Computed values

formula  system  functional  remark  electron affinity of the P+ face measured from the bulk EC [eV]  χ (bulk CBM, P⁻ surface) [eV]
slab model of the orthorhombic Pca21 Hf0.5Zr0.5O2 (101) surface (free-standing, 8 cation layers)  [001] polar axis, Hf and Zr on alternating atomic planes, HF adsorbed on both surfaces at 1 per 37 Å² each  HSE06 on r2SCAN+rVV10 geometries  not checked against measurements; it may have no barrier to the lower form; sensitive to the arrangement of H; only metastable; the k-mesh can miss a band edge  1.76  4.14